DFT results

bare cubic TaN(100), distorted, surface N atom (bonded to 5 Ta, and to Hf of the adsorbate; 0.5 Å below the adsorbate-free surface's top heavy atom) beside intact adsorbed HfI4, coverage 0.65 per nm² / r2SCAN+rVV10 (remark: the thin slab distorts; the surface is metastable, as it has a lower form) / min. N-Ta bond distance: 2.19 angstrom / maximum N–Ta bond length: 2.30 angstrom / surface–adsorbate N–Hf bond length: 2.08 angstrom